Within HSE06 on r2SCAN geometries, the O primary knock-on atom (PKA) in Al2O3 (corundum structure, bonded to 4 Al, 190-atom cell at 0 K, kicked about 3° off [11-20], 24° from pointing at a bonded neighbour, on a line that passes 0.2 Å from the O atom 4.8 Å ahead, one trajectory after a recoil of 42.8 eV) (remark: not checked against measurements) is found to have an E_stored (relaxed defect configuration) of 11.42 eV. A recoiling Si atom in SiGe (F-43m) (bonded to 4 Ge, 144-atom cell at 0 K, kicked about 3° off [100], 53° from pointing at a bonded neighbour, on a line that passes 1.8 Å from the Ge atom 4.2 Å ahead, one trajectory after a recoil of 18.8 eV) was studied in PBEsol on r2SCAN geometries (remark: not checked against measurements), where its E_stored (relaxed defect configuration) equals 6.41 eV. Within HSE06 on r2SCAN geometries, a recoiling N atom in Si3N4 (β-Si3N4 structure, on a threefold axis, bonded to 3 Si, 182-atom cell at 0 K, kicked along [0.03 -0.27 0.24 1], 41° from pointing at a bonded neighbour, on a line that passes 0.9 Å from the N atom 2.7 Å ahead, one trajectory after a recoil of 17.2 eV) (remark: not checked against measurements) is found to have an E_stored (relaxed defect configuration) of 8.44 eV. Within HSE06 on r2SCAN geometries, a recoiling O atom in HfO2 (monoclinic baddeleyite structure, axes a < b < c, β = 99°, bonded to 3 Hf, 192-atom cell at 0 K, kicked about 3° off the line of one of its bonds, towards that neighbour, 3° from pointing at a bonded neighbour, 68° from the c axis, on a line that passes 0.1 Å from the Hf atom 2.0 Å ahead, one trajectory after a recoil of 35.7 eV) (remark: not checked against measurements) is found to have an E_stored (relaxed defect configuration) of 5.06 eV. The C primary knock-on atom (PKA) in SiC (F-43m) (bonded to 4 Si, 184-atom cell at 0 K, kicked along [0.75 0.4 1], 54° from pointing at a bonded neighbour, on a line that passes 1.0 Å from the C atom 2.9 Å ahead, one trajectory after a recoil of 27.1 eV) was studied in HSE06 on r2SCAN geometries (remark: not checked against measurements; run without spin, though a magnetic state lies lower), where its E_stored (relaxed defect configuration) equals 11.54 eV. Within HSE06 on r2SCAN geometries, the As primary knock-on atom (PKA) in GaAs (F-43m) (bonded to 4 Ga, 144-atom cell at 0 K, kicked along [0.17 -1 0.01], 48° from pointing at a bonded neighbour, on a line that passes 1.6 Å from the Ga atom 4.4 Å ahead, one trajectory after a recoil of 15.7 eV) (remark: not checked against measurements) is found to have an E_stored (relaxed defect configuration) of 7.39 eV. Within r2SCAN molecular dynamics, the O primary knock-on atom (PKA) in SiO2 (α-quartz structure, bonded to 2 Si, 180-atom cell at 0 K, kicked along [-0.02 0.02 0.01 -1], 43° from pointing at a bonded neighbour, on a line that passes 1.1 Å from the Si atom 1.2 Å ahead) (remark: not checked against measurements) is found to have a stored energy of the relaxed damage for a recoil energy of 22.6 eV of 9.24 eV and a stored energy of the relaxed damage for a recoil energy of 24.8 eV of 7.56 eV. Within DFT (r2SCAN), the Al primary knock-on atom (PKA) in AlN (P63mc) (wurtzite structure, bonded to 4 N, 192-atom cell at 0 K, kicked about 3° off the line of one of its bonds, towards that neighbour, 3° from pointing at a bonded neighbour, 108° from the c axis, on a line that passes 0.1 Å from the N atom 1.9 Å ahead, one trajectory after a recoil of 20.6 eV) (remark: not checked against measurements) is found to have an E_stored (relaxed defect configuration) of 8.74 eV.